Computed values

formula  theory  In-Cl distance (new bond in the first product) [Å]  In-Cl Mayer bond order (new bond in the first product)  Hirshfeld charge on the In in the first product [e]  Si-F distance (new bond in the second product) [Å]  Si-F Mayer bond order (new bond in the second product)  Hirshfeld charge on the Si in the second product [e]
exchange reaction InF₃(g) + SiCl₄(g) → InClF₂(g) + SiCl₃F(g)  ωB97X-D3(BJ)  2.27  1.09  0.87  1.58  1.18  0.42